First-principles data

1. tetragonal ZnSr2O2I2 (space group I4/mmm): MACE-MPA-0+D3(BJ) (machine-learned potential) (remark: without LO-TO splitting) ω_max(Γ) 450 1/cm
2. MgTi2Mo (space group P4/mmm): GGA-PBEsol (remark: without LO-TO splitting) ω_max(Γ) 292 1/cm
3. IrTe5 (space group C2/m): PET-OMat-S (machine-learned potential) (remark: without LO-TO splitting) ω_max(Γ) 156 1/cm
4. TiBi4 (space group C2/c): GGA-PBEsol (remark: doubtful: it relaxed to a cell whose proportions differ from the given one's by over 8%; without LO-TO splitting) ω_max(Γ) 241 1/cm